alpha-gallium nitride, complex of In replacing Ga and Mn replacing Ga, charge 0, spin 2, about Cs symmetry, nucleus: Ga with 4 N at 1.94 to 1.96 Å, 3.13 Å from the atom with the most spin, mean of 2 alike
functional: HSE
remark: the isotropic part lacks core polarization
gallium-69 hyperfine parameter along the principal axis of weakest coupling: 9.16 MHz
middle principal value of A(⁶⁹Ga) by magnitude: 9.42 MHz
⁶⁹Ga A-tensor eigenvalue of largest magnitude: 11.5 MHz